Computed values

compound, space group, system, functional, remark, result
amorphous InGaZnO4 (cooled at 270 K/ps), -, "In atom (bonded to 6 O; 3.64 Å from the defect) at an O vacancy (charge +2; the missing O was bonded to 1 In and 2 Ga; nearest metals Ga at 2.1 Å, In at 2.2 Å, Ga at 2.4 Å, Zn at 3.0 Å and Ga at 3.0 Å)", DFT-r2SCAN, "such values missed their lab check, which had only other elements; a learned potential made the glass; includes a lasting rearrangement of the glass", quadrupole coupling C_Q of ¹¹⁵In 191 MHz; field-gradient asymmetry η 0.80
tungsten–bismuth neutral-atom pair in isolation, -, "most stable electronic state found, E = 0 for the dissociated atoms", scalar-relativistic ωB97M-V, not checked against measurements, interaction energy (1 Å apart) 359.8 eV; interaction energy (1.1 Å apart) 232.1 eV
Nb, "Im-3m, cubic", substitutional Zn, LAK + defect scattering theory, -, residual resistivity in the dilute limit 4.61 μΩ cm per at.%
amorphous-state GaF₃, -, "reaction Ga* + 3 F* + 3 Hacac(g) → Ga vacancy + Ga(acac)3(g) + 3 HF(g) at a top Ga atom (originally bonded to 5 F), periodic surface cell, 1.39 nm² in area", r2SCAN+rVV10, this method missed its lab check on which materials etch; one site of one small amorphous model, overall reaction energy per atom removed 1.82 eV
the gas-phase dissociation Ga(iPr)2⁺ → Ga(iPr) + iPr⁺, -, -, ωB97M-V//ωB97X-D3(BJ), not checked against measurements, dissociation energy at 0 K 2.62 eV
"atomic O adsorbed on Ru(0001), with a quarter layer of O in hcp hollows (2×2)", -, surface coverage 0.99 /nm², RPBE, not checked against measurements; a bond of the surface opens, adsorption energy (negative if bound) -4.93 eV; adsorption energy (against half a free O2 molecule) -2.03 eV
rhombohedral FOY, -, Si dopant on a F site, G0W0@r2SCAN + r2SCAN relaxation energies, an unsure finite-size correction; the host's gap may be too narrow; not converged with the cell's size; not checked against measurements, transition level above valence band (+5/+3) 3.73 eV
gaseous ReO2F3⁺, -, "doublet, cation of: trifluorodioxorhenium", ωB97X-D3(BJ), -, lowest Hirshfeld spin population on one O atom -0.03; highest Hirshfeld spin population on one O atom 0.90; lowest Hirshfeld spin population on one F atom -0.01; highest Hirshfeld spin population on one F atom 0.08
baddeleyite-type HfO₂, -, "N dopant on an O site complexed with the H interstitial, charge +1, spin 1/2, on the O site with 3 Hf at a mean 2.08 Å, about C1 symmetry, nucleus: O with 4 Hf at 2.16 to 2.30 Å and 1 H at 2.38 Å, 2.87 Å from the atom with the most spin", DFT-HSE06, this charge is never the stable one, isotropic ¹⁷O hyperfine coupling a -4.23 MHz; axial ¹⁷O hyperfine coupling b (A∥ = a + 2b) -3.61 MHz; quadrupole coupling eQVzz/h of ¹⁷O -0.70 MHz; field-gradient asymmetry η 0.29; net spin on the atom (in its Voronoi cell) 0.019 electrons; net s spin on the atom (in its PAW sphere) 0.001 electrons
clean Ir(111) surface, -, "C atom (in C4H10NSi; bonded to 2 H, N and C; one of 2 alike) of reacted SiH3(NEt2) (split into C4H10NSi (on Ir) and 3 × H (on Ir)), at a coverage of 0.98/nm²", r2SCAN on r2SCAN+rVV10 geometries, "other products may be lower; the hole is probably overscreened in this small cell; a charge-transfer final state, so the main line may lie higher", "Bader charge of C (with the core hole, counting its charge) -0.73 e; adsorbate's gain of Bader electrons with the core hole (which overstates the charge transfer) 0.51"
clean Cu(111) surface, -, "reaction Ru(tmm)(CO)3 → Ru(tmm)(CO)2* + CO* (Ru(tmm)(CO)3 = tricarbonyl(trimethylenemethane)ruthenium) at a full inhibitor layer of trichloro(propyl)silane (bound by Si(nPr)Cl3 → SiC3H7Cl2* + Cl*; 2.0 per nm²), surface cell area 1.48 nm², p = 10 Pa", transition-state theory on rev-vdW-DF2//r2SCAN+rVV10, "not checked against measurements; a spectator ligand has slipped on or left its metal; the inhibitors move aside, over an unknown barrier; the product can fall back, so it assumes a further step that takes 1 s; with estimated vibrations", "log10 of the net rate per site in s⁻¹, ignoring competing reactions (150 °C) -33.1; log10 of the net rate per site in s⁻¹, ignoring competing reactions (250 °C) -29.3; log10 of the net rate per site in s⁻¹, ignoring competing reactions (350 °C) -26.7"
alpha-Al₂O₃, "R-3c, rhombohedral", "F dopant on an O site complexed with a Mg dopant on an Al site, lowest-energy structure taken separately for each charge", DD-r2SCAN, not checked against measurements, "relaxation volume (charge 0) 4.5 Å³; slope of the formation energy with tensile biaxial strain in the (001) plane (charge 0) -126 meV/%; slope of the formation energy with tensile strain under uniaxial stress along [100] (charge 0, minimum over orientations) -68 meV/%; slope of the formation energy with tensile strain under uniaxial stress along [100] (charge 0, maximum over orientations) -21 meV/%"